Within PBEsol, Ag2 Bi1 I6 In1 (No. 146) is found to have an incompressibility of 13 GPa.